DFT results

Crystal  Space group  Case  Method  Volume per atom [Å^3/atom]
orthorhombic Ge2PbC2  #46  -  PBEsol  17.1
rhombohedral intermetallic La4CuAg2In  #166  -  r2SCAN  27.6
trigonal aluminum gallium nitride (AlGaN2)  #156  uniaxial strain ∥ [0001]: +2.4%  MACE-MPA-0+D3(BJ) (machine-learned potential)  11.1
tetragonal intermetallic V4Nb4Mo  #139  -  r2SCAN  15.6
anti-K2NiF4-type Ca4Bi2O  -  under biaxial strain of +4.5% in the (100) plane  PBEsol  27.6
orthorhombic palladium platinum nickel boride (PdPtNi4B2)  #38  under biaxial strain of -0.8% in the (001) plane  r2SCAN  10.3
trigonal magnesium mercury sulfide (MgHgS2)  #156  2 GPa  SevenNet-l3i5 (machine-learned potential)  24.2
Ti2Ni3Cu3  R32  -  MACE-MPA-0 (machine-learned potential)  12.6